Simulation summary

Al₃Co₃Li₃Nb₂Ta (#44) was studied in r2SCAN+rVV10, where its ΔH_mix relative to LiTaCoAl (F-43m) and LiNbCoAl (F-43m) equals -0.248 meV/atom.